ordered Mg$_{0.75}$Cd$_{0.25}$Te (P$\bar{4}$3m), ruthenium-on-magnesium substitution, atomically ordered alloy
functional: hybrid DFT (HSE06)
minimum Ru–Te interatomic distance in charge state +2: 2.53 Å
off-center displacement of Ru (charge state +2): 0.02 Å
minimum Ru–Te interatomic distance in charge state +1: 2.57 Å
off-center displacement of Ru (charge state +1): 0.13 Å
minimum Ru–Te interatomic distance in charge state -1: 2.72 Å
off-center displacement of Ru (charge state -1): 0.00 Å